DFT results

| formula | space group | system | method | result |
|---|---|---|---|---|
| strontium nickel phosphide (SrNi2P2) | I4/mmm, tetragonal | - | HISS | DOS within ~0.2 eV of E_F 0.425 states/eV per atom |
| SnGe2Si3N8 | Imm2, orthorhombic | neutral N vacancy (next to 1 Ge and 3 Si), calculated in a cell of 28 atoms | DFT (LDA) | calculated largest spacing between adjacent energy levels near the Fermi level 0.627 eV; calculated E_LUMO − E_HOMO 0.000 eV |
| WC-type zirconium monotelluride | - | Cl on the Te site, sublattice concentration 1/18 | SOGGA11 | DOS within ~0.4 eV of E_F 0.407 states/eV per atom |
| AlGaNP(11-20) slab | P3m1, trigonal | t_film = 5.2 Å | PET-OMat-S (machine-learned potential) | surface energy 0.62 J m⁻² |
| Y8Bi2Te3S3 | C2/m | - | SevenNet-0 (machine-learned potential) | cell volume per atom 27.2 Å3/atom |
| Sc-Ti-In compound ScTi4In5 | P4/mmm, tetragonal | (110) surface plane, t_film = 8.5 Å | MACE-MPA-0 (machine-learned potential) | surface energy 1.09 J m⁻² |
| Li-Al-Cu compound Li3AlCu12 | Im-3m, cubic | - | DFT (r2SCAN) | cell volume per atom 11.7 Å3/atom |
| VTaP2O10 | P4mm, tetragonal | - | PBEsol+U | electron effective mass m* 1.71 m_0 |